Within r2SCAN-D4, LAU-type SiO2 with 0 CF2 bridges is found to have a bulk modulus of elasticity of 38.6 GPa and a volumetric mass density of 1.82 g/cc.